First-principles data

RPBE on r²SCAN geometries gives the recoil ejection of H from the surface of β-Si3N4(0001) with 6.0 Cl and 6.0 NH per nm² (kick along the outward normal to the H atom, which has 1 H-N bond to the surface and lies 1.01 Å below the highest atom, 1.50 nm² cell at 0 K) (remark: not checked against measurements) an unrelaxed removal energy of neutral H (all atoms fixed) of 4.71 eV.

PBEsol on r²SCAN geometries predicts that the recoil ejection of TiO from the surface of initially bare TiN(100), then modified (N replaced by 2 O: 1.4 per nm²) (kick along the outward normal to the group TiO as a whole, which has 4 Ti-N and 1 Ti-O bonds to the surface and whose Ti lies 1.65 Å below the highest atom, 0.71 nm² cell at 0 K) (remark: not checked against measurements) has an unrelaxed removal energy of neutral TiO (all atoms fixed) of 7.84 eV.